Calculated properties

1. Co3Ni (space group Cmmm): r2SCAN orbital-resolved DOS at E_F for Co 3d (eV⁻¹ per Co atom) 0.78, orbital-resolved DOS at E_F for Ni 3d (eV⁻¹ per Ni atom) 0.63
2. Ga3Ru4V (space group I4/mmm): r2SCAN orbital-resolved DOS at E_F for V 3d (eV⁻¹ per V atom) 0.41, orbital-resolved DOS at E_F for Ru 4d (eV⁻¹ per Ru atom) 1.04, orbital-resolved DOS at E_F for Ga 4s (eV⁻¹ per Ga atom) 0.023, orbital-resolved DOS at E_F for Ga 4p (eV⁻¹ per Ga atom) 0.13
3. W2V2Nb (space group R-3m): r2SCAN orbital-resolved DOS at E_F for Nb 4d (eV⁻¹ per Nb atom) 0.66, orbital-resolved DOS at E_F for V 3d (eV⁻¹ per V atom) 1.39, orbital-resolved DOS at E_F for W 5d (eV⁻¹ per W atom) 0.55
4. NdTe2Se (space group Cmcm): r2SCAN+rVV10 orbital-resolved DOS at E_F for Nd 5d (eV⁻¹ per Nd atom) 0.026, orbital-resolved DOS at E_F for Te 5s (eV⁻¹ per Te atom) 0.025, orbital-resolved DOS at E_F for Te 5p (eV⁻¹ per Te atom) 0.25, orbital-resolved DOS at E_F for Se 4p (eV⁻¹ per Se atom) 0.024
5. AgCuPd2Mg4 (space group R-3m): r2SCAN orbital-resolved DOS at E_F for Pd 4d (eV⁻¹ per Pd atom) 0.16, orbital-resolved DOS at E_F for Cu 3d (eV⁻¹ per Cu atom) 0.069, orbital-resolved DOS at E_F for Ag 4d (eV⁻¹ per Ag atom) 0.032
6. SrLa2YCo (space group P4/mmm): r2SCAN orbital-resolved DOS at E_F for Sr 4d (eV⁻¹ per Sr atom) 0.56, orbital-resolved DOS at E_F for La 5d (eV⁻¹ per La atom) 0.98, orbital-resolved DOS at E_F for La 4f (eV⁻¹ per La atom) 0.11, orbital-resolved DOS at E_F for Y 4d (eV⁻¹ per Y atom) 0.85, orbital-resolved DOS at E_F for Co 3d (eV⁻¹ per Co atom) 0.37
7. SnInLa4O (space group Cmcm): r2SCAN orbital-resolved DOS at E_F for La 5d (eV⁻¹ per La atom) 1.08, orbital-resolved DOS at E_F for La 4f (eV⁻¹ per La atom) 0.11, orbital-resolved DOS at E_F for In 5s (eV⁻¹ per In atom) 0.020, orbital-resolved DOS at E_F for In 5p (eV⁻¹ per In atom) 0.48, orbital-resolved DOS at E_F for Sn 5s (eV⁻¹ per Sn atom) 0.008, orbital-resolved DOS at E_F for Sn 5p (eV⁻¹ per Sn atom) 0.17
8. Rh4LaCaGe4 (space group P4/mmm): r2SCAN orbital-resolved DOS at E_F for Ca 3d (eV⁻¹ per Ca atom) 0.30, orbital-resolved DOS at E_F for La 5d (eV⁻¹ per La atom) 1.05, orbital-resolved DOS at E_F for La 4f (eV⁻¹ per La atom) 0.063, orbital-resolved DOS at E_F for Rh 4d (eV⁻¹ per Rh atom) 0.41, orbital-resolved DOS at E_F for Ge 4s (eV⁻¹ per Ge atom) 0.027, orbital-resolved DOS at E_F for Ge 4p (eV⁻¹ per Ge atom) 0.25
9. MoNb14Ti (space group Cmmm): r2SCAN orbital-resolved DOS at E_F for Ti 3d (eV⁻¹ per Ti atom) 1.73, orbital-resolved DOS at E_F for Nb 4d (eV⁻¹ per Nb atom) 1.09, orbital-resolved DOS at E_F for Mo 4d (eV⁻¹ per Mo atom) 0.62
10. Pd8Mn2S (space group Immm): r2SCAN orbital-resolved DOS at E_F for Mn 3d (eV⁻¹ per Mn atom) 0.14, orbital-resolved DOS at E_F for Pd 4d (eV⁻¹ per Pd atom) 0.28, orbital-resolved DOS at E_F for S 3p (eV⁻¹ per S atom) 0.54
11. Ra2YbB6O12 (space group R-3): r2SCAN orbital-resolved DOS at E_F for Ra 6d (eV⁻¹ per Ra atom) 0.004, orbital-resolved DOS at E_F for Yb 5d (eV⁻¹ per Yb atom) 0.001, orbital-resolved DOS at E_F for Yb 4f (eV⁻¹ per Yb atom) 3.08, orbital-resolved DOS at E_F for B 2p (eV⁻¹ per B atom) 0.002, orbital-resolved DOS at E_F for O 2p (eV⁻¹ per O atom) 0.001
12. PdIrNb2 (space group P4/mmm): r2SCAN orbital-resolved DOS at E_F for Nb 4d (eV⁻¹ per Nb atom) 1.01, orbital-resolved DOS at E_F for Ir 5d (eV⁻¹ per Ir atom) 0.39, orbital-resolved DOS at E_F for Pd 4d (eV⁻¹ per Pd atom) 0.26
13. AlMnCrTi (space group F-43m): r2SCAN orbital-resolved DOS at E_F for Ti 3d (eV⁻¹ per Ti atom) 0.43, orbital-resolved DOS at E_F for Cr 3d (eV⁻¹ per Cr atom) 0.23, orbital-resolved DOS at E_F for Mn 3d (eV⁻¹ per Mn atom) 0.91, orbital-resolved DOS at E_F for Al 3p (eV⁻¹ per Al atom) 0.062
14. Sn3AlIn2Ni6 (space group Pmm2): r2SCAN orbital-resolved DOS at E_F for Ni 3d (eV⁻¹ per Ni atom) 0.65, orbital-resolved DOS at E_F for In 5s (eV⁻¹ per In atom) 0.029, orbital-resolved DOS at E_F for In 5p (eV⁻¹ per In atom) 0.29, orbital-resolved DOS at E_F for Al 3p (eV⁻¹ per Al atom) 0.25, orbital-resolved DOS at E_F for Sn 5s (eV⁻¹ per Sn atom) 0.039, orbital-resolved DOS at E_F for Sn 5p (eV⁻¹ per Sn atom) 0.29
15. AuCuPdMg (space group Pmmm): r2SCAN orbital-resolved DOS at E_F for Pd 4d (eV⁻¹ per Pd atom) 0.088, orbital-resolved DOS at E_F for Cu 3d (eV⁻¹ per Cu atom) 0.067, orbital-resolved DOS at E_F for Au 5d (eV⁻¹ per Au atom) 0.040
16. Cu5Pd7La (space group Imm2): r2SCAN orbital-resolved DOS at E_F for La 5d (eV⁻¹ per La atom) 0.30, orbital-resolved DOS at E_F for La 4f (eV⁻¹ per La atom) 0.023, orbital-resolved DOS at E_F for Pd 4d (eV⁻¹ per Pd atom) 0.21, orbital-resolved DOS at E_F for Cu 3d (eV⁻¹ per Cu atom) 0.087
17. NiCmO3 (space group Pnma): r2SCAN+U orbital-resolved DOS at E_F for Ni 3d (eV⁻¹ per Ni atom) 0.17, Cm 6d partial density of states at the Fermi level per eV per Cm atom 0.019, Cm 5f partial density of states at the Fermi level per eV per Cm atom 0.34, orbital-resolved DOS at E_F for O 2p (eV⁻¹ per O atom) 0.23
18. Pt5RhY2 (space group Pbam): r2SCAN orbital-resolved DOS at E_F for Y 4d (eV⁻¹ per Y atom) 0.32, orbital-resolved DOS at E_F for Rh 4d (eV⁻¹ per Rh atom) 1.55, orbital-resolved DOS at E_F for Pt 5d (eV⁻¹ per Pt atom) 0.81
19. AuBa (space group Pm-3m): r2SCAN orbital-resolved DOS at E_F for Ba 5d (eV⁻¹ per Ba atom) 1.05, orbital-resolved DOS at E_F for Au 5d (eV⁻¹ per Au atom) 0.054
20. BiSn4Ba (space group Immm): r2SCAN orbital-resolved DOS at E_F for Ba 5d (eV⁻¹ per Ba atom) 0.39, orbital-resolved DOS at E_F for Sn 5s (eV⁻¹ per Sn atom) 0.073, orbital-resolved DOS at E_F for Sn 5p (eV⁻¹ per Sn atom) 0.44, orbital-resolved DOS at E_F for Bi 6s (eV⁻¹ per Bi atom) 0.040, orbital-resolved DOS at E_F for Bi 6p (eV⁻¹ per Bi atom) 0.57
21. MnGe (space group C2/m): r2SCAN orbital-resolved DOS at E_F for Mn 3d (eV⁻¹ per Mn atom) 0.39, orbital-resolved DOS at E_F for Ge 4s (eV⁻¹ per Ge atom) 0.019, orbital-resolved DOS at E_F for Ge 4p (eV⁻¹ per Ge atom) 0.21
22. Sr6AlRu2O12 (space group C2/m): r2SCAN orbital-resolved DOS at E_F for Sr 4d (eV⁻¹ per Sr atom) 0.047, orbital-resolved DOS at E_F for Al 3p (eV⁻¹ per Al atom) 0.006, orbital-resolved DOS at E_F for Ru 4d (eV⁻¹ per Ru atom) 1.84, orbital-resolved DOS at E_F for O 2p (eV⁻¹ per O atom) 0.16
23. Cu2AuSn4 (space group R-3m): r2SCAN orbital-resolved DOS at E_F for Cu 3d (eV⁻¹ per Cu atom) 0.10, orbital-resolved DOS at E_F for Au 5d (eV⁻¹ per Au atom) 0.092, orbital-resolved DOS at E_F for Sn 5s (eV⁻¹ per Sn atom) 0.096, orbital-resolved DOS at E_F for Sn 5p (eV⁻¹ per Sn atom) 0.36
24. Sc3Ru2Si3 (space group Cmcm): r2SCAN orbital-resolved DOS at E_F for Sc 3d (eV⁻¹ per Sc atom) 0.43, orbital-resolved DOS at E_F for Ru 4d (eV⁻¹ per Ru atom) 0.38, orbital-resolved DOS at E_F for Si 3p (eV⁻¹ per Si atom) 0.16
25. ScZrZn6 (space group P-6m2): r2SCAN orbital-resolved DOS at E_F for Sc 3d (eV⁻¹ per Sc atom) 0.84, orbital-resolved DOS at E_F for Zr 4d (eV⁻¹ per Zr atom) 0.92, orbital-resolved DOS at E_F for Zn 3d (eV⁻¹ per Zn atom) 0.011
26. NiDySb2 (space group P4/nmm): r2SCAN orbital-resolved DOS at E_F for Dy 5d (eV⁻¹ per Dy atom) 0.51, orbital-resolved DOS at E_F for Ni 3d (eV⁻¹ per Ni atom) 0.78, orbital-resolved DOS at E_F for Sb 5s (eV⁻¹ per Sb atom) 0.031, orbital-resolved DOS at E_F for Sb 5p (eV⁻¹ per Sb atom) 0.37
27. Mo2Nb3Ta4 (space group P-1): r2SCAN orbital-resolved DOS at E_F for Ta 5d (eV⁻¹ per Ta atom) 0.97, orbital-resolved DOS at E_F for Nb 4d (eV⁻¹ per Nb atom) 0.91, orbital-resolved DOS at E_F for Mo 4d (eV⁻¹ per Mo atom) 0.59
28. CoY4Te (space group Pnma): r2SCAN orbital-resolved DOS at E_F for Y 4d (eV⁻¹ per Y atom) 0.54, orbital-resolved DOS at E_F for Co 3d (eV⁻¹ per Co atom) 0.37, orbital-resolved DOS at E_F for Te 5s (eV⁻¹ per Te atom) 0.007, orbital-resolved DOS at E_F for Te 5p (eV⁻¹ per Te atom) 0.028
29. Ba3PtAu (space group Cmmm): r2SCAN orbital-resolved DOS at E_F for Ba 5d (eV⁻¹ per Ba atom) 0.87, orbital-resolved DOS at E_F for Pt 5d (eV⁻¹ per Pt atom) 0.065, orbital-resolved DOS at E_F for Au 5d (eV⁻¹ per Au atom) 0.033
30. Hf3MnSe6 (space group R-3): r2SCAN orbital-resolved DOS at E_F for Mn 3d (eV⁻¹ per Mn atom) 0.22, orbital-resolved DOS at E_F for Hf 5d (eV⁻¹ per Hf atom) 0.70, orbital-resolved DOS at E_F for Se 4p (eV⁻¹ per Se atom) 0.078
31. GaIrSr (space group P4/nmm): r2SCAN orbital-resolved DOS at E_F for Sr 4d (eV⁻¹ per Sr atom) 0.12, orbital-resolved DOS at E_F for Ir 5d (eV⁻¹ per Ir atom) 0.081, orbital-resolved DOS at E_F for Ga 4s (eV⁻¹ per Ga atom) 0.008, orbital-resolved DOS at E_F for Ga 4p (eV⁻¹ per Ga atom) 0.12
32. Ga3CuY3Ge2 (space group P-62m): r2SCAN orbital-resolved DOS at E_F for Y 4d (eV⁻¹ per Y atom) 0.55, orbital-resolved DOS at E_F for Cu 3d (eV⁻¹ per Cu atom) 0.14, orbital-resolved DOS at E_F for Ga 4s (eV⁻¹ per Ga atom) 0.060, orbital-resolved DOS at E_F for Ga 4p (eV⁻¹ per Ga atom) 0.19, orbital-resolved DOS at E_F for Ge 4s (eV⁻¹ per Ge atom) 0.017, orbital-resolved DOS at E_F for Ge 4p (eV⁻¹ per Ge atom) 0.24